Simulation summary

- one Cs atom on free-standing monolayer 1H-MoS2 with Nb in place of one Mo, where it lands: r2SCAN+rVV10 atoms-in-molecules (AIM) charge on Cs 0.91 e, Hirshfeld atomic spin moment, Cs 0.00 Bohr magnetons, total spin moment of the cell 0.0 Bohr magnetons, closest Cs–S distance 3.38 Å